DFT results

## AgMg₃S₄ (Pm3̄m)
r2SCAN results
formation energy: -1.3 eV per atom

## SmSbO₄ (P2₁/c)
r2SCAN results
mean Bader basin volume (Sm): 15.1 Å³
mean Bader basin volume (Sb): 9.1 Å³
mean Bader basin volume (O): 13.4 Å³